Simulation summary

zinc-blende GaAs, Liᵢ, defect charge +1, local symmetry Td | RPBE at r2SCAN's lattice | average Li–As bond length (4 bonds of the defect Li, 64-site supercell, single k-point) 2.507 Å